Q: What does rev-vdW-DF2 give for the band of the antisymmetric C-H stretch of CH3 bonded to Si (2 modes per cell) at the reacting site after the step SiH3CH3(g) → SiH2CH3* + H* (at the two atoms of one dimer (bare Si and bare Si)) on clean (001) surface of Si0.5Ge0.5, 2×1-reconstructed (cell area 2.5 nm²) (remark: the product may have lower forms)?
A: The harmonic wavenumber (intensity-weighted mean) is 3014 cm-1.

Q: What does r²SCAN give for an O atom (bonded to 1 In and 3 Zn; 2.96 Å from the defect) at an O vacancy with one H 4.0 Å away (charge -1; as H on metal; the missing O was bonded to 4 Zn; the metals nearest to the vacant site are In at 1.9 Å, Zn at 2.0 Å, Zn at 2.0 Å, Zn at 2.0 Å and In at 3.2 Å) in amorphous In-Zn oxide (In:Zn = 1:5) (remark: not checked against measurements; a learned potential made the glass; it may ionize in a larger cell; metals trap two of the electrons, and in HSE06 such forms are almost never as stable as charge +1; without the cell's charged background, about 0.2 eV higher per unit of positive charge; with the core hole its sign may differ)?
A: The initial-state O 1s binding-energy shift (relative to its element's mean in the defect-free film) is -0.04 eV and the initial-state O 1s binding-energy shift (relative to the same atom without the defect) is -0.25 eV.

Task: estimate the rev-vdW-DF2//r2SCAN+rVV10 result for amorphous SiO2 with free OH (rearranged, 1.4 HCl adsorbed per nm²) (1.45 nm² surface cell) (remark: a rebuilt layer, which a real surface needn't reach; one patch of a glass that a learned potential made).
Answer: shift of the vacuum level from the unmodified surface (against the potential deep in the slab) -0.06 eV

Q: What does r2SCAN molecular dynamics give for one impact of a neutral 15 eV Ar atom on bare Ge(100), with buckled dimers (p(2×2)) (incident along the normal, aimed at a point 0.1 Å from the middle of the widest gap between the top atoms, on a line that passes 1.88 Å from Ge 1.6 Å below the top and 0.26 Å from Ge 3.0 Å below the top, slab at 0 K) (remark: not checked against measurements; one trajectory, not a mean)?
A: The kinetic energy of the reflected Ar is 3.08 eV, the share of its energy that the reflected Ar keeps is 20.5 %, the exit angle of the reflected Ar (from the normal) is 33 degrees and the scattering angle of the reflected Ar (from its incident direction) is 147 degrees.